zinc-blende ZnS [F-43m, no. 216], substitutional Sn impurity at the Zn site; r²SCAN with HSE06 band edges (remark: such peaks were too low in GaN); PL band maximum ħω_max for radiative capture of a VBM hole in charge state 0 1.21 eV
ordered Mg0.25Zn0.75Se [P-43m, no. 215], substitutional Sc impurity at the Zn site, chemically ordered alloy; r²SCAN with HSE06 band edges + a polaron self-interaction correction (remark: such peaks were too low in GaN; this method missed its lab check on levels); PL band maximum ħω_max for radiative capture of a VBM hole in charge state 0 2.03 eV
ordered Ga0.5Al0.5Sb [P-4m2, no. 115], Mg at an interstitial site, chemically ordered alloy; r²SCAN+rVV10 with HSE06 band edges (remark: a lower state may be missing; such peaks were too low in GaN); PL band maximum ħω_max for radiative capture of a VBM hole in charge state +1 0.78 eV
zinc-blende BP [F-43m], Pt on B's site; r²SCAN with HSE06 band edges (remark: such peaks were too low in GaN); vertical emission energy for radiative electron capture by the +1 state 0.96 eV